DFT results

H⁻ formation from gaseous CH₂Br₂ by electron-induced ion-pair dissociation, leaving CHBr₂⁺
functional: CCSD(T)//ωB97X-D3(BJ)
remark: not checked against measurements
thermodynamic threshold (T = 0 K): 11.48 eV

the gas-phase dissociative ionization e⁻ + SiF(OMe)3 → SiF(OMe)2 + OCH3⁺ (rearranged) + 2 e⁻
functional: PBE0-D3(BJ)//ωB97X-D3(BJ)
remark: not checked against measurements
thermodynamic threshold (T = 0 K): 12.39 eV

the gas-phase dissociative ionization e⁻ + GaMe(PH3) → Ga(PH3)⁺ + CH3 + 2 e⁻
functional: r²SCAN-D4//ωB97X-D3(BJ)
remark: not checked against measurements
thermodynamic threshold (T = 0 K): 7.84 eV

polar dissociation of gaseous SiH(NSi₂H₆) under electron impact (negative ion: SiH⁻, positive ion: rearranged NSi₂H₆⁺)
functional: r²SCAN-D4//ωB97X-D3(BJ)
remark: not checked against measurements
thermodynamic threshold (T = 0 K): 8.94 eV

gas-phase electron-impact dissociative ionization e + PtO(OH)₂ → PtO(OH)⁺ + OH + 2e
functional: ωB97M-V//ωB97X-D3(BJ)
remark: not checked against measurements; unsure, as CCSD(T) disagrees
thermodynamic threshold (T = 0 K): 12.14 eV

the gas-phase dissociative ionization e⁻ + GaMe2(NSi2H6) → GaMe2 + NSi2H6⁺ (rearranged) + 2 e⁻
functional: ωB97M-V//ωB97X-D3(BJ)
remark: not checked against measurements
thermodynamic threshold (T = 0 K): 10.02 eV

electron-capture-induced dissociation of vapor-phase Bi(OH) into OH and Bi⁻
functional: r²SCAN-D4//ωB97X-D3(BJ)
remark: not checked against measurements
thermodynamic threshold (T = 0 K): 1.62 eV

dissociative electron ionisation of isolated AcOH (products: HOCO, CH₃⁺, 2 e⁻), parent molecule: acetic acid
functional: ωB97M-V//ωB97X-D3(BJ)
thermodynamic threshold (T = 0 K): 13.83 eV

gas-phase ion-pair formation e⁻ + ZrCpMe → ZrMe⁺ + Cp⁻ + e⁻
functional: r²SCAN-D4//ωB97X-D3(BJ)
remark: not checked against measurements
thermodynamic threshold (T = 0 K): 8.92 eV

gas-phase dissociative electron attachment e⁻ + P(tBu)Cl2 → PCl2⁻ + tBu
functional: CCSD(T)//ωB97X-D3(BJ)
remark: not checked against measurements
thermodynamic threshold (T = 0 K): 1.22 eV

gas-phase dissociative electron attachment e⁻ + PMe2(NHtBu) → PMe2⁻ + NHtBu
functional: PBE0-D3(BJ)//ωB97X-D3(BJ)
remark: not checked against measurements
thermodynamic threshold (T = 0 K): 2.62 eV

gas-phase dissociative ionization e⁻ + SiPh(OMe)3 → SiPh(OMe)2 + OCH3⁺ (rearranged) + 2 e⁻
functional: r²SCAN-D4//ωB97X-D3(BJ)
remark: not checked against measurements
thermodynamic threshold (T = 0 K): 12.33 eV

electron-impact cracking of PBr₃ gas to PBr₂⁺ + Br + 2e⁻
functional: r²SCAN-D4//ωB97X-D3(BJ)
remark: not checked against measurements
thermodynamic threshold (T = 0 K): 11.04 eV

H⁻ production by DEA to gas-phase TaH₂Cl₃ with TaHCl₃ as the neutral fragment
functional: ωB97M-V//ωB97X-D3(BJ)
remark: not checked against measurements
thermodynamic threshold (T = 0 K): 1.72 eV

the gas-phase ion-pair formation e⁻ + Si(OtBu)3 → Si(OtBu)2⁺ + OtBu⁻ + e⁻
functional: PBE0-D3(BJ)//ωB97X-D3(BJ)
remark: not checked against measurements
thermodynamic threshold (T = 0 K): 9.02 eV

the gas-phase dissociative electron attachment e⁻ + Mo(NtBu)Me2 → Mo(NtBu)Me + CH3⁻
functional: PBE0-D3(BJ)//ωB97X-D3(BJ)
remark: not checked against measurements
thermodynamic threshold (T = 0 K): 2.66 eV

production of OAc⁻ plus ZnCl by dissociative attachment of a free electron to vapor-phase ZnCl(OAc)
functional: PBE0-D3(BJ)//ωB97X-D3(BJ)
remark: not checked against measurements
thermodynamic threshold (T = 0 K): 1.11 eV

gas-phase ion-pair formation e⁻ + Rh(iPr-amd)(CO) → Rh(iPr-amd)⁻ + CO⁺ + e⁻, iPr-amd: N,N'-diisopropylacetamidinato
functional: r²SCAN-D4//ωB97X-D3(BJ)
remark: not checked against measurements; a ground state's spin is unsure
thermodynamic threshold (T = 0 K): 16.11 eV

electron-impact cracking of GaHF₂ gas to GaHF⁺ + F + 2e⁻
functional: CCSD(T)//ωB97X-D3(BJ)
remark: not checked against measurements
thermodynamic threshold (T = 0 K): 13.47 eV

the gas-phase dissociative electron attachment e⁻ + SnClBr → SnBr + Cl⁻
functional: ωB97M-V//ωB97X-D3(BJ)
remark: not checked against measurements
thermodynamic threshold (T = 0 K): 0.29 eV

VI(g) + e⁻ → V⁻(g) + I(g)
functional: r²SCAN-D4//ωB97X-D3(BJ)
remark: not checked against measurements; includes a large, rough spin-orbit shift
thermodynamic threshold (T = 0 K): 2.70 eV

Br-loss channel forming RuBr⁻ in DEA to gaseous RuBr₂
functional: r²SCAN-D4//ωB97X-D3(BJ)
remark: not checked against measurements
thermodynamic threshold (T = 0 K): 2.09 eV

gas-phase electron-impact dissociative ionization SiFCl₂I + e⁻ → I⁺ + SiFCl₂ + 2e⁻
functional: r²SCAN-D4//ωB97X-D3(BJ)
remark: not checked against measurements
thermodynamic threshold (T = 0 K): 13.47 eV

Cl⁻ formation from gaseous SnCl(OH) by electron-induced ion-pair dissociation, leaving Sn(OH)⁺
functional: r²SCAN-D4//ωB97X-D3(BJ)
remark: not checked against measurements
thermodynamic threshold (T = 0 K): 7.41 eV